Simulation summary

Q: What does r2SCAN+rVV10 give for a bilayer of WSSe (Se-W-S from the bottom) on WSSe (S-W-Se from the bottom) with its upper layer shifted 1/6 of the cell's long diagonal from AbA AbA stacking (at +4% biaxial strain, sites lettered from the bottom, anions in capitals, AbA BcB is at 1/3) (remark: not checked against measurements)?
A: The relative stacking energy (AbA BcB set to zero) is 45.47 meV per unit cell, the interlayer distance between facing atomic planes is 3.633 Å and the potential step ΔV (upper minus lower vacuum) is -7.9 mV.